First-principles data

Compound, System, Theory, Remark, Result
reaction [Cr(H2O)6]³⁺ + Br⁻ ⇌ [CrBr(H2O)5]²⁺ + H2O in aqueous solution, -, PBE0-D3(BJ)/SMD//B3LYP-D4 with no outer waters, the same calculation in ωB97M-V/SMD missed its lab check; the method's mean absolute error on like measurements is 10.0 log units, log10 K_assoc at T = 25 °C 9.1
aqueous 1:1 reaction of [Rh(H2O)6]³⁺ with the SO4²⁻ anion yielding [Rh(SO4)(H2O)5]⁺ plus H2O, "ligand, in any protonation state: sulfate", ωB97M-V/SMD//B3LYP-D4 with 12 explicit outer waters plus a DLPNO-CCSD(T) correction found without them, the same calculation in ωB97M-V/SMD missed its lab check; the method's mean absolute error on like measurements is 2.3 log units, log10 K_assoc at T = 25 °C 9.9
aqueous-phase ligand exchange [La(H2PO4)(H2O)8]²⁺ + H2PO4⁻ → [La(H2PO4)2(H2O)7]⁺ + H2O, "ligand, in any protonation state: phosphate", r2SCAN-D4/SMD//B3LYP-D4 with no outer waters, the same calculation in ωB97M-V/SMD missed its lab check; the method's mean absolute error on like measurements is 10.1 log units, log10 K_assoc at T = 25 °C 6.3
the aqueous equilibrium [Au(H2O)2]⁺ + Br⁻ ⇌ [AuBr(H2O)] + H2O, -, ωB97M-V/SMD//B3LYP-D4 with 12 explicit outer waters, this method missed its lab check; the method's mean absolute error on like measurements is 2.5 log units, log10 K_assoc at T = 25 °C 10.0; ΔrG° at 25 °C -56.9 kJ/mol
the aqueous equilibrium [Mn(H2O)6]³⁺ + C3H2O4²⁻ ⇌ [Mn(C3H2O4)(H2O)4]⁺ + 2 H2O, "ligand, in any protonation state: malonate", ωB97M-V/C-PCM//B3LYP-D4 with no outer waters, the same calculation in ωB97M-V/SMD missed its lab check, log10 K_assoc at T = 25 °C 49.3
[Sc(H2O)7]³⁺(aq) + C6H4O2²⁻(aq) ⇌ [Sc(C6H4O2)(H2O)4]⁺(aq) + 3 H2O, "ligand, in any protonation state: catecholate", PBE0-D3(BJ)/SMD//B3LYP-D4 with no outer waters, the same calculation in ωB97M-V/SMD missed its lab check; the method's mean absolute error on like measurements is 10.0 log units, log10 K_assoc at T = 25 °C 39.8
the aqueous equilibrium [Ca(H2O)9]²⁺ + Br⁻ ⇌ [CaBr(H2O)6]⁺ + 3 H2O, -, LC-ωPBE-D3(BJ)/SMD//B3LYP-D4 with no outer waters, the same calculation in ωB97M-V/SMD missed its lab check; the method's mean absolute error on like measurements is 10.4 log units, log10 K_assoc at T = 25 °C 8.3
the aqueous equilibrium [Ir(H2O)6]³⁺ + C2H3N3 ⇌ [Ir(C2H3N3)(H2O)5]³⁺ + H2O, "ligand, in any protonation state: 1,2,4-triazole", r2SCAN-D4/SMD//B3LYP-D4 with 12 explicit outer waters, the same calculation in ωB97M-V/SMD missed its lab check; the method's mean absolute error on like measurements is 2.9 log units, log10 K_assoc at T = 25 °C 12.4